Ti2Zn5Rh in I4/mmm was studied in DFT-PBEsol (remark: doubtful: the cell and its end members may not have kept one structure), where its energy of mixing from TiRh3 and TiZn3 in the Pm-3m structure equals 18.69 meV/atom.